First-principles data

Q: What does RPBE give for Ru substitution for Si at the (131) TB of C54 TiSi2 (one solute per 0.73 nm² of boundary, lattice parameters ordered a < b < c) (remark: not checked against measurements)?
A: The Rice-Wang change in cleavage work per impurity atom (negative when embrittling), impurity at its minimum-energy site on either cleaved surface is 0.24 eV.

Task: estimate the hybrid DFT (HSE06) result for oxygen-vacancy–hydrogen complex near the interface of an amorphous Al2O3 film on amorphous InGaZn4O7 (0.4 Å from interface 2 on the amorphous Al2O3 side) (remark: one site in one model; a nearby site is lower; a lower state of another sort isn't counted; includes a wider rearrangement of the stack; an unsure charge correction; a lower structure may be missing; the passivant doesn't stay bonded at the defect; binding against interstitial H probably comes from the glass's unlike sites, not an attraction; not checked against measurements).
Answer: binding energy versus interstitial H 4.5 Å into amorphous Al2O3, positive if bound, EF at the center of the a-InGaZn4O7 band gap 0.70 eV